Simulation summary

With r2SCAN on r2SCAN+rVV10 geometries, we obtain for a surface Zn atom (bonded to 3 O, and to Cl of the adsorbate; level with the adsorbate-free surface's top heavy atom; one of 3 alike) beside the adsorbed product of the step SiCl3* → SiCl2* + Cl* (earlier: Si2Cl6 dissociates at its bond to SiCl3; SiCl3 = trichlorosilyl) on clean wz-ZnO(10-10) surface (at a coverage of 0.75/nm²) (remark: the product may have lower forms) an atoms-in-molecules (AIM) charge on Zn in the ground state of 1.25 e, a Zn Bader charge (core-hole state, incl. hole charge) of 1.81 e and a spread of initial-state Zn 2p3/2 binding-energy shifts over like sites (maximum minus minimum) of 0.25 eV.